We ran DFT-PBEsol on Ti3InN [Pm-3m] (+1.5% uniaxial strain along [110]) and found that its volume per atom is 14.3 Å³ per atom. When hexagonal Lu3Sc5Se [P-62m, hexagonal] is calculated with PET-OMat-S (machine-learned potential), the formation energy per atom is -0.34 eV atom⁻¹. We ran DFT-PBE on hexagonal Zr5Co3B [P6_3/mcm, hexagonal] and found that its volume per atom is 16.6 Å³ per atom. We ran SevenNet-l3i5 (machine-learned potential) on triclinic Ga4PAsSb2 [P1, triclinic] (P1 configuration, 54% heteroatomic pairs) and found that its configurational energy relative to the ordered Cm structure containing 46% unlike pairs is -10.89 meV per atom.